DFT-LDA predicts that Sn replacing Sb in C2 P1 Sb1 Sc4 (P-6m2) (sublattice concentration 1/4) has a mean density of states in a window of roughly ±0.4 eV centred on EF of 0.255 states/eV per atom.
r²SCAN predicts that ordered Zr3Ga0.5Al0.5 (P-6m2) has a mean density of states in a window of roughly ±0.4 eV centred on EF of 0.839 states/eV per atom.
GGA-PBEsol predicts that Li substituting for Cu (next to 2 Al, 6 Cu, 2 Nb and 2 Ta) in TaNbCu3Al3 (P4mm) (1 in 12) has a mean density of states in a window of roughly ±0.4 eV centred on EF of 0.566 states/eV per atom.
HSE gives Al2 Co1 Pt2 Ti1 (Pm) a mean density of states in a window of roughly ±0.4 eV centred on EF of 0.478 states/eV per atom.
HSE predicts that Hf replacing Ta in Rh6 Ta1 V1 (P4/mmm) (sublattice concentration 1/4) has a mean density of states in a window of roughly ±0.4 eV centred on EF of 0.399 states/eV per atom.
OFR2 gives Ca5 Ga2 Pd1 (Fmmm) a mean density of states in a window of roughly ±0.4 eV centred on EF of 0.754 states/eV per atom.
r2SCAN+D3(BJ) gives Ca2HfTaN4 (P2/m) a mean density of states in a window of roughly ±0.4 eV centred on EF of 0.194 states/eV per atom.
MS-B86bl gives a neutral Nb-site vacancy in Nb1 O6 Ta2 (P4_2/mnm) (supercell of 36 atoms) a mean density of states in a window of roughly ±0.4 eV centred on EF of 0.180 states/eV per atom.
GGA-PBEsol gives Si substituting for Al in Fe7Al4Ge6 (Im-3m) (1 in 8) a mean density of states in a window of roughly ±0.4 eV centred on EF of 0.609 states/eV per atom, a spin polarization P close to the Fermi level of -63.09 %, a total spin moment per cell of 16.43 μB and a maximum site-projected spin moment of 1.667 μB.
WC predicts that Ag substituting for In in Ir3InAl2 (P4/mmm) (1 in 4) has a mean density of states in a window of roughly ±0.4 eV centred on EF of 0.278 states/eV per atom.
GGA-PBEsol predicts that Cu replacing Ni (site 2 of 2) in Co1 Ni6 Ti1 (P4/mmm) (sublattice concentration 1/24) has a mean density of states in a window of roughly ±0.4 eV centred on EF of 1.093 states/eV per atom, a spin polarization P close to the Fermi level of -55.30 %, a total spin moment per cell of 13.76 μB and a maximum site-projected spin moment of 1.869 μB.
HSE gives Y2ZrN3 (I4/mmm) a mean density of states in a window of roughly ±0.4 eV centred on EF of 0.158 states/eV per atom.
DFT-LDA gives a neutral Si vacancy (4-fold site) in NpIr2Si2 (Cmme) (30-atom cell) (remark: not the ground state) a mean density of states in a window of roughly ±0.4 eV centred on EF of 1.716 states/eV per atom, a spin polarization P close to the Fermi level of 70.32 %, a total spin moment per cell of 19.61 μB and a maximum site-projected spin moment of 3.269 μB.
r²SCAN gives Al3 Co1 Ir2 Rh3 Ti3 (Imm2) a mean density of states in a window of roughly ±0.4 eV centred on EF of 0.386 states/eV per atom, a G_Hill of 110.8 GPa, a VRH-averaged elastic modulus E of 285.2 GPa, a formation energy referenced to the I-4m2 phases of TiIrRhAl and TiCoRhAl of 27.44 meV per atom, a Poisson's ratio (Hill) of 0.287 and a speed of sound (longitudinal, polycrystalline) of 6.153 km s⁻¹.
r²SCAN gives Ni4 Pd1 Sc5 (P4/mmm) a mean density of states in a window of roughly ±0.4 eV centred on EF of 0.640 states/eV per atom.
GGA-PBEsol gives Ag1 Al6 Cu3 (P3m1) a mean density of states in a window of roughly ±0.4 eV centred on EF of 0.281 states/eV per atom.
r2SCAN+SOC predicts that P substituting for Te in Sc6IrTe2 (P31m) (1 in 12) has a mean density of states in a window of roughly ±0.4 eV centred on EF of 0.863 states/eV per atom.
MS-B86bl predicts that S substituting for N in Zr4RuN2 (Cmcm) (1 in 8) has a mean density of states in a window of roughly ±0.4 eV centred on EF of 0.485 states/eV per atom.
GGA-PBEsol gives Hf2 Ni3 Pt3 (P6_3/mmc) a mean density of states in a window of roughly ±0.4 eV centred on EF of 0.212 states/eV per atom.
AM05 gives Ca1 Cu1 O2 (P4/mmm) a mean density of states in a window of roughly ±0.4 eV centred on EF of 0.207 states/eV per atom.
DFT-LDA predicts that Hf1 Se4 (P4/mcc) has a mean density of states in a window of roughly ±0.4 eV centred on EF of 0.172 states/eV per atom.
optB88-vdW predicts that a neutral Ir-site vacancy (next to 4 Al and 7 Cu) in Al3 Cu3 Ir2 (P3m1) (supercell of 32 atoms) has a mean density of states in a window of roughly ±0.4 eV centred on EF of 0.388 states/eV per atom.
DFT-LDA gives OsOCl2 (Immm) (remark: doubtful) a mean density of states in a window of roughly ±0.4 eV centred on EF of 0.245 states/eV per atom.
r²SCAN predicts that neutral Ag on the Al site (site 2 of 3) in Ag4 Al3 (R3m) (supercell of 28 atoms) has a mean density of states in a window of roughly ±0.4 eV centred on EF of 0.276 states/eV per atom.
HSE gives a neutral Pt vacancy in MgPt2Si2 (C2/m) (30-atom cell) a mean density of states in a window of roughly ±0.4 eV centred on EF of 0.238 states/eV per atom.
r2SCAN+rVV10 gives a neutral Ti-site vacancy in Co5 Ru1 Ta1 Ti1 (Pmm2) (supercell of 32 atoms) a mean density of states in a window of roughly ±0.4 eV centred on EF of 0.787 states/eV per atom, a spin polarization P close to the Fermi level of -69.63 %, a total spin moment per cell of 24.86 μB and a maximum site-projected spin moment of 1.664 μB.
GGA-PBEsol gives Al3 Ca2 Ga4 Zn1 (P-4m2) a mean density of states in a window of roughly ±0.4 eV centred on EF of 0.221 states/eV per atom.
GGA-PBEsol gives ZrNi2Ge3 (I4/mmm) a mean density of states in a window of roughly ±0.4 eV centred on EF of 0.411 states/eV per atom, a G_Hill of 76.72 GPa, a VRH-averaged elastic modulus E of 196.0 GPa, a C11 of 236.7 GPa, a C12 of 75.05 GPa and a C13 of 107.2 GPa.
GGA-PBEsol predicts that Ga replacing Sn (site 1 of 3) in ordered Sn0.1875Si0.3125Ge0.5 (Pm) (sublattice concentration 1/6) has a mean density of states in a window of roughly ±0.4 eV centred on EF of 0.112 states/eV per atom.
HISS predicts that Ge1 Mn3 (P6_3/mmc) has a mean density of states in a window of roughly ±0.4 eV centred on EF of 0.425 states/eV per atom, a spin polarization P close to the Fermi level of -48.66 % and a maximum site-projected spin moment of 4.412 μB. Experiment gives Ge1 Mn3 (P63/mmc) an ordered moment of 2.4 μB (D0_19, for Mn, 77 K, composition Mn3.4Ge).
GGA-PBEsol predicts that neutral Y on the Fe site in B1 Fe1 Y1 (P4/nmm) (supercell of 24 atoms) has a mean density of states in a window of roughly ±0.4 eV centred on EF of 0.897 states/eV per atom, a spin polarization P close to the Fermi level of -17.53 %, a total spin moment per cell of 6.111 μB and a maximum site-projected spin moment of 1.514 μB.
GGA-PBEsol gives Ti replacing vanadium in Au2 Nb2 V1 (I4/mmm) (sublattice concentration 1/5) a mean density of states in a window of roughly ±0.4 eV centred on EF of 0.742 states/eV per atom.